| Formula | System | Functional | WBI(Ir–Cl) | Lowest Wiberg index between iridium and an aqua ligand | max. WBI(Ir–OH2) |
|---|---|---|---|---|---|
| [IrCl2(H2O)4]²⁺ in aqueous solution | octahedral, one unpaired electron | ωB97M-V/SMD//B3LYP-D4 with no outer waters | 0.81 | 0.34 | 0.41 |